Compound & Symmetry & System & Method & Remark & Result \\
\hline
MoUC2(001) slab & Pnma & 11.0 Å film & LDA (VWN) & - & density of states N(E) averaged over approximately E_F ± 0.2 eV 1.255 states/eV per atom \\
BaCaSn & Pnma & (001) surface, 14.3 Å film & PBEsol+D3(BJ) & - & E_vac − E_CBM 0.97 eV \\
HfZrS2Se2 & - & Bi substituting for Se (site 1 of 4) in a sheet, 1 in 12 & HSE06 & doubtful: the k-mesh, or the interpolation on it, may be too coarse & workfunction 5.10 eV \\
ZnMg5(110) slab & P4/mmm & 11.2 Å film & r2SCAN & - & specific surface energy 0.81 J/m^2 \\
Al3GaSb4 & I-42m & Sb(Ga) (q = 0) defect, 32-atom cell, from the pure elements & PBEsol & doubtful & formation energy 1.45 eV \\
HfIn2O5 & Cmcm & - & r²SCAN+D3(BJ) & - & conduction-band effective mass 0.34 m₀ \\
Al3As2Sb(100) slab & Pmn21 & 12.4 Å film & r2SCAN & - & ionization potential 5.43 eV \\
copper aluminum ditelluride & - & Vac(Te) (q = 0) defect (site 1 of 2) in a sheet, 36-atom cell & HSEsol & - & E_vac − E_CBM 3.48 eV \\
Al2GaNi4Y & R-3m & - & SevenNet-l3i5 (machine-learned potential) & - & average volume per atom 14.5 Å3/atom \\
CoMnTiGe & F-43m & - & r2SCAN & - & harmonic mean of the directional hole effective masses 0.406 m₀ \\
MgPdGa & Pnma & - & r2SCAN & - & unit-cell parameter a 5.848 Å; length of lattice vector b 4.177 Å; c-axis length 8.079 Å; calculated density 6.746 g cm⁻³; mean distance to the closest neighbouring atom 2.598 Å; shortest interatomic contact 2.525 Å \\
MoCs2OBr5(100) slab & I4mm & 7.5 Å film & PBEsol & - & total magnetic moment per atom 0.11 Bohr magnetons per atom \\
Cu4Sr2GeAs3 & C222 & La(Sr) defect, 1 in 6 & r2SCAN & - & unit-cell parameter a 6.006 Å; length of lattice vector b 6.005 Å; c-axis length 10.23 Å; doped-site bond distance d_avg, averaged over the 16 nearest neighbours 3.277 Å; volume change per atom -0.246 % \\
In3PtMg12 & P4/mmm & Cd(In) defect (site 2 of 2), 1 in 6 & AM05 & - & density of states N(E) averaged over approximately E_F ± 0.4 eV 0.409 states/eV per atom \\
InCsBr3 & R-3 & Ge(In) defect (site 1 of 2), 1 in 6 & PBEsol & - & substitutional energy 0.84 eV \\
InSbTe3 & Pnma & 2D slab, 3 layers & BEEF-vdW & - & harmonic mean of the directional hole effective masses 0.361 m₀ \\
Rb2PtAs2 & Cmcm & (100) surface, 13.2 Å film & HISS & - & ionization potential 2.86 eV \\
MoWZrN2 & Cc & - & PET-MAD-S 1.6 (machine-learned potential) & - & Voigt–Reuss–Hill shear modulus 118.3 GPa; VRH Young's modulus 309.6 GPa; ν (Hill average) 0.309; polycrystalline longitudinal sound velocity 6.280 km/s; polycrystalline transverse sound velocity 3.303 km/s; Debye temperature Θ_D from the average sound velocity 477.4 K \\
TiMo5PtAl & Pmm2 & neutral Ti vacancy, 32-atom cell & r2SCAN & - & mean outward displacement of first-shell atoms from the defect site -0.028 Å; maximum host-atom displacement 0.173 Å \\
ZrBi3AgNa2S8 & C2/m & - & MACE-MPA-0 (machine-learned potential) & - & polycrystalline transverse sound velocity 1.931 km/s; Debye temperature Θ_D from the average sound velocity 220.1 K \\
InAl3P3Sb & R3m & (11-20) surface, 4.1 Å film & optPBE-vdW & - & calculated bandgap energy 1.99 eV \\
CoNi2Cu & P4/mmm & (110) surface, 3.5 Å film & r2SCAN & - & specific surface energy 2.32 J/m^2 \\
η-Ti3N2 & R-3m & - & HSE06 & - & calculated bandgap energy 0.00 eV \\
Zn8Au3AgTi4 & I4/mmm & - & MACE-MPA-0 (machine-learned potential) & - & heat of formation -0.18 eV per atom \\
Fe8Co2Si & C2/m & - & PBEsol & - & shortest interatomic contact 2.402 Å \\
SnPbTe2(11-20) slab & R-3m & 9.0 Å film & LDA & - & ionization potential 4.78 eV \\
MgB2S4 & I4/m & - & HISS & - & calculated minimum vertical band gap 3.760 eV \\
Ni5Pt6Mn & P2/m & - & PBEsol+DMFT & - & largest lasting magnetic moment of any d shell in the paramagnetic regime 3.526 μ_B; largest instantaneous d-shell magnetic moment 3.698 μ_B \\
Sn2Se3Te & Cc & - & rev-vdW-DF2 & - & average volume per atom 27.6 Å3/atom \\
Ru3NbTa2 & P4/mmm & Sn(Nb) defect, 1 in 4 & r2SCAN & - & density of states N(E) averaged over approximately E_F ± 0.4 eV 0.855 states/eV per atom \\
rhombohedral perovskite AlBiO3 & - & Ni(Bi) defect, 1 in 8 & HSE06 & - & calculated widest band gap in the vicinity of the Fermi level 4.004 eV; calculated electronic gap between occupied and empty levels 0.000 eV; net magnetic moment of the simulation cell (spin only) 3 μ_B; maximum site-projected spin moment 1.713 μ_B \\
CsCl-type ruthenium monosilicide & - & Ca(Ru) defect, 1 in 16 & HSEsol & - & density of states N(E) averaged over approximately E_F ± 0.4 eV 0.151 states/eV per atom \\